Simulation summary

[r2SCAN+rVV10] hydroxyl-terminated hexagonal La2O3(0001) with a surface OH density of 10.0 nm⁻², reaction O-H* + Ta(NtBu)(NEt2)3 → O-Ta(NtBu)(NEt2)2* + HNEt2 (first ligand exchange), cell cross-section 1.20 nm² parallel to the surface: Ta–O distance for the bond formed in the reaction, in the product = 1.86 Å